First-principles data

With GGA-PBEsol, we obtain for ZnNi2O4 in Fd-3m (spins ferromagnetic) a magnetic moment of 0.3 μB/atom.
With r²SCAN, we obtain for AlBP<sub>2</sub> in #160 an elastic Debye temperature of 719.3 K.
Calculations on Si<sub>6</sub>C in #160 (-2.25% uniaxial strain along [11-20]) with GFN1-xTB (tight binding) yield a volume of 20 Å³/atom.
Calculations on GeSiO<sub>4</sub> in #173 with rigid-ion Morse (force field) (remark: doubtful) yield a volume of 19 Å³/atom.